Computed values

Task: estimate the DFT-HSE06 result for Ce replacing Nb in B-Nb2O5 [C2/c].
Answer: distance between Ce and its nearest neighbor O in the +3 charge state 2.12 Å, off-center distance of the Ce dopant, charge state +3 0.04 Å, distance between Ce and its nearest neighbor O in the -1 charge state 2.03 Å, off-center distance of the Ce dopant, charge state -1 0.10 Å, distance between Ce and its nearest neighbor O in the -2 charge state 2.18 Å and off-center distance of the Ce dopant, charge state -2 0.16 Å